Simulation summary

[HISS] MgSc2ZrO (P4/mmm): density of states within about 0.2 eV of the Fermi level = 0.545 states/eV per atom
[LDA] TiW2NbC2 (Pm), in the unit cell of TiTa2NbC2: density of states within about 0.2 eV of the Fermi level = 0.389 states/eV per atom
[mBEEF] BaAu2Ga2 (I4/mmm), under uniaxial strain of +0.75% in the [001] direction: density of states within about 0.2 eV of the Fermi level = 0.521 states/eV per atom, energy relative to the unstrained cell = 0.321 meV/atom, uniaxial stress, positive in tension = 0.581 GPa
[AM05] Sn2Cd3Se2Te3 (R3m): density of states within about 0.2 eV of the Fermi level = 0.185 states/eV per atom
[r2SCAN] MoCuZn (P4mm): density of states within about 0.2 eV of the Fermi level = 0.496 states/eV per atom, Drude plasma energy (mean over directions) = 6.080 eV, Drude plasma energy (in the basal plane) = 6.756 eV, Drude plasma energy (along c) = 4.427 eV, resistivity times mean free path, ρλ (mean over directions) = 9.328 10⁻¹⁶ Ω m², resistivity times mean free path, ρλ (in the basal plane) = 7.848 10⁻¹⁶ Ω m²
[r2SCAN+rVV10+SOC] 1T-manganese diselenide, +2.25% biaxial (0001) strain at constant perpendicular cell length: density of states within about 0.2 eV of the Fermi level = 0.278 states/eV per atom, largest spin moment on one atom = 3.513 μB, largest orbital moment on one atom, in size = 0.023 μB; vs observed: unstrained MnSe2 (cubic, Pa-3): ordered moment 5 μB (for Mn, 4.2 K)
[r2SCAN] chromium tetraboride (Immm), under uniaxial strain of +0.8% in the [100] direction: density of states within about 0.2 eV of the Fermi level = 0.110 states/eV per atom, energy relative to the unstrained cell = 0.704 meV/atom, uniaxial stress, positive in tension = 3.687 GPa
[HSE06] Hf4InSnN2 (P-6m2): density of states within about 0.2 eV of the Fermi level = 0.332 states/eV per atom
[LDA+SOC] TiAgAu (I4mm): density of states within about 0.2 eV of the Fermi level = 0.825 states/eV per atom, largest spin moment on one atom = 0.151 μB, largest orbital moment on one atom, in size = 0.017 μB
[vdW-DF3-opt1] ordered Sn0.4Si0.2Ge0.4 (R3m), under 6 GPa: density of states within about 0.2 eV of the Fermi level = 0.120 states/eV per atom
[PBEsol] CoPt2Ni (P2/m), -1.2% biaxial strain in the (001) plane: density of states within about 0.2 eV of the Fermi level = 1.228 states/eV per atom, mean Fermi velocity = 3.028 10⁵ m/s, spin polarisation near the Fermi level = -67.00 %, largest spin moment on one atom = 1.905 μB, energy relative to the unstrained cell = 6.171 meV/atom, mean in-plane stress, positive in tension = -6.456 GPa
[PBEsol+SOC] Ni5Cu (P4/mmm): density of states within about 0.2 eV of the Fermi level = 1.520 states/eV per atom, largest spin moment on one atom = 0.638 μB, largest orbital moment on one atom, in size = 0.048 μB
[r2SCAN] A15 V3Ir, +3% [001] uniaxial strain, lateral dimensions fixed: density of states within about 0.2 eV of the Fermi level = 0.534 states/eV per atom, energy relative to the unstrained cell = 17.24 meV/atom, uniaxial stress, positive in tension = 13.15 GPa
[HSE03] Nb2W2CN3 (Pmm2), in the unit cell of V2W2CN3: density of states within about 0.2 eV of the Fermi level = 0.213 states/eV per atom
[HISS] Ta3Ru (Pm-3n): density of states within about 0.2 eV of the Fermi level = 0.537 states/eV per atom
[r2SCAN] LiPdH (P4/mmm): density of states within about 0.2 eV of the Fermi level = 0.137 states/eV per atom, Drude plasma energy (mean over directions) = 5.870 eV, Drude plasma energy (in the basal plane) = 6.068 eV, Drude plasma energy (along c) = 5.454 eV, resistivity times mean free path, ρλ (mean over directions) = 14.75 10⁻¹⁶ Ω m², resistivity times mean free path, ρλ (in the basal plane) = 14.84 10⁻¹⁶ Ω m²
[HSE06] Zr2Te (P6_3/mmc): density of states within about 0.2 eV of the Fermi level = 0.342 states/eV per atom
[LDA] MoTaSe4 (P-6m2), in the unit cell of MoVSe4: density of states within about 0.2 eV of the Fermi level = 0.479 states/eV per atom
[TM] CrGa2Te4 (P-3m1): density of states within about 0.2 eV of the Fermi level = 0.402 states/eV per atom, spin polarisation near the Fermi level = 52.82 %, largest spin moment on one atom = 3.508 μB
[PBEsol+SOC] RhCoP (P4/nmm): density of states within about 0.2 eV of the Fermi level = 0.797 states/eV per atom
[LDA] TaZrCrRu (P4mm): density of states within about 0.2 eV of the Fermi level = 0.800 states/eV per atom, mean Fermi velocity = 3.580 10⁵ m/s, spin polarisation near the Fermi level = -2.96 %, largest spin moment on one atom = 0.439 μB
[r2SCAN] Mg2Zr2Zn (I4/mmm): density of states within about 0.2 eV of the Fermi level = 0.670 states/eV per atom
[r2SCAN+SOC] CoPdCu2N (P4/mmm), (001) in-plane biaxial strain of -4.5%: density of states within about 0.2 eV of the Fermi level = 0.700 states/eV per atom, largest spin moment on one atom = 1.691 μB, largest orbital moment on one atom, in size = 0.110 μB
[BEEF-vdW] Zr2S2SeTe (P3m1): density of states within about 0.2 eV of the Fermi level = 0.273 states/eV per atom